DFT results

Crystal, Space group, Functional, Calculated dE_g^dir/d ln V [eV], Hydrostatic bulk modulus [GPa]
hexagonal SnSeS, "P63mc, No. 186", r2SCAN+rVV10, 1.89, 25.3
monoclinic PN2H, "P2/c, No. 13", DFT (r2SCAN), -0.44, 59.5
orthorhombic SrAl4Se7, "Pmn21, No. 31", r2SCAN+rVV10, 2.88, 23.2
monoclinic In(SeO4)F, "C2/m, No. 12", DFT (r2SCAN), -2.79, 35.9